Computed values

[DFT-r2SCAN] In3AlP2Sb2 (space group Cm): softest optical mode frequency at q = 0 (negative if unstable) = 37.76 cm⁻¹